DFT results

| formula | system | method | theoretical E_g (direct) [eV] | strain-induced change in total energy [meV/atom] | tension-positive uniaxial stress [GPa] | experiment |
|---|---|---|---|---|---|---|
| tetragonal O₄PbW | uniaxially strained by +0.5% along [001] | DFT-HSE06 | 4.647 | 0.037 | 0.323 | unstrained O4PbW (scheelite, I41/a): band gap = 3.9 eV |